DFT results

Ta$_2$N in No. 162, Ga$_{\mathrm{N}}$, lowest-energy inequivalent site by optB86b-vdW on r2SCAN geometries (remark: not checked against measurements) => solution energy (against bulk Ga and N2) 6.57 eV
PtAl2 in Fm-3m, Ni on Pt's site by optB86b-vdW on r2SCAN geometries (remark: not checked against measurements) => solution energy (against bulk Ni and bulk Pt) 1.35 eV
Nb$_2$N in No. 162, Ir$_{\mathrm{N}}$, most stable of the symmetry-inequivalent sites, chemical-potential limits from the pure elements or the onset of spontaneous vacancies, other compounds neglected by PBEsol on r2SCAN geometries (remark: not checked against measurements) => solution energy (Nb-rich, Ir from bulk Ir) 3.84 eV, solution energy (N-rich, Ir from bulk Ir) 7.05 eV
Ti2AlN in P63/mmc, K on Al's site by r2SCAN (remark: not checked against measurements) => solution energy (against bulk K and bulk Al) 5.65 eV
W atom inserted into amorphous HfAl$_2$O$_5$, q = +2, E$_F$ = E$_g$/2 above the VBM, average of the lowest-energy sites of all cells by PBEsol on r2SCAN geometries (remark: not checked against measurements; a learned potential made the glass) => solution energy (against bulk W) 3.20 eV, solution energy (against a free W atom) -5.95 eV
Mo$_3$Si in No. 223, Al$_{\mathrm{i}}$ by r2SCAN (remark: not checked against measurements; it pushes an atom of Si off its site) => solution energy (against bulk Al) 6.03 eV
TaSi2 in P6222, Cr on Ta's site, rich limits set by the pure elements or spontaneous vacancies, ignoring other compounds by r2SCAN (remark: not checked against measurements) => solution energy (Ta-rich, Cr from bulk Cr) 1.35 eV, solution energy (Si-rich, Cr from bulk Cr) -0.03 eV
Ti$_5$Si$_3$ in No. 193, Rh$_{\mathrm{Si}}$, chemical-potential range limited by precipitation of the pure elements or by vacancies forming spontaneously, without other compounds as competing phases by RPBE on r2SCAN geometries (remark: not checked against measurements) => solution energy (Ti-rich, Rh from bulk Rh) -0.89 eV, solution energy (Si-rich, Rh from bulk Rh) 1.11 eV
ScAl in No. 221, Zr$_{\mathrm{Al}}$, chemical-potential range limited by precipitation of the pure elements or by vacancies forming spontaneously, without other compounds as competing phases by PBEsol on r2SCAN geometries (remark: not checked against measurements) => solution energy (Sc-rich, Zr from bulk Zr) -0.21 eV, solution energy (Al-rich, Zr from bulk Zr) 0.72 eV
TaN in P-6m2, Zn on N's site by RPBE on r2SCAN geometries (remark: not checked against measurements; may not be converged with the cell's size) => solution energy (against bulk Zn and N2) 8.53 eV
TiC in Fm-3m, Bi on Ti's site by optB86b-vdW on r2SCAN geometries (remark: not checked against measurements) => solution energy (against bulk Bi and bulk Ti) 9.60 eV
NiSi$_2$ in No. 225, Ir$_{\mathrm{Ni}}$, chemical-potential range limited by precipitation of the pure elements or by vacancies forming spontaneously, without other compounds as competing phases by r2SCAN (remark: not checked against measurements) => solution energy (Ni-rich, Ir from bulk Ir) -1.55 eV, solution energy (Si-rich, Ir from bulk Ir) -1.89 eV